Computed values

At the transition-state theory on HSE06-D3(BJ)//r2SCAN+rVV10 level, the etch step H(g) → H (on the site's neighbour N), with none of the surface's bonds parted (the first reaction of H• near the Si-N back bond (to *NH) of (*N)2(*NH)SiF) on amorphous Si3N4 with 4.3 F and 4.3 NH per nm² (near the site: one N that starts bonded to H at 1.01, Si at 1.69 and Si at 1.71 Å, 1.16 nm² cell) (remark: this method missed its lab check on barriers; another bond may react more easily; its edge-sharing tetrahedra may be unusually reactive; one patch of a glass that a learned potential made; one site of one small amorphous model; semilocal DFT tends to lower or remove radicals' barriers; the surface is metastable, as it has a lower form) shows a log base 10 of the number of barrier crossings per second per open site from the gas at 25 °C and 1 Torr of -9.9, a log base 10 of the number of barrier crossings per second per open site from the gas at 250 °C and 1 Torr of -3.6 and a log base 10 of the number of barrier crossings per second per open site from the gas at 600 °C and 1 Torr of -0.3.

At the transition-state theory on r2SCAN+rVV10 level, the etch step (*Ge)SiF3 + HCl(g) → *GeH + SiClF3(g) (HCl breaking the last Si-Ge back bond) on Ge(111) surface with each topmost Ge atom bonded to one H atom (lateral cell size: 1.25 nm²) (remark: this method missed its lab check on barriers) shows a log base 10 of the number of barrier crossings per second per open site from the gas at 25 °C and 1 Torr of -18.1, a log base 10 of the number of barrier crossings per second per open site from the gas at 250 °C and 1 Torr of -9.2, a log base 10 of the number of barrier crossings per second per open site from the gas at 600 °C and 1 Torr of -4.3, a common logarithm of the rate coefficient in s⁻¹ for crossing the barrier from the adsorbed state at 25 °C of -11.9 and a common logarithm of the rate coefficient in s⁻¹ for crossing the barrier from the adsorbed state at 250 °C of -1.9.